Computed values

Crystal & Space group & System & Theory & ΔE$_{sub}$ [eV] \\
\hline
MgZnO$_2$ & C2/m & O-site N (N$_\text{O}$) (next to 3 Mg and 3 Zn), 1-in-16 replacement & SevenNet-0 (machine-learned potential) & 4.16 \\